trigonal Co₉AuSn₂ in P3̄m1 by r2SCAN => magnetization M 1.2 μB per atom
hexagonal PtNi₇ in P6̄m2, +2.4% biaxial strain in the (0001) plane by r2SCAN+rVV10 => magnetization M 0.7 μB per atom
tetragonal Rh₂CoGe in I4/mmm by PBEsol => magnetization M 0.5 μB per atom
trigonal InZnVF₆ in P312, spins ferromagnetic by WC => magnetization M 0.2 μB per atom